antifluorite potassium monoxide, (331)-oriented surface by r²SCAN → surface energy γ 0.3 J m-2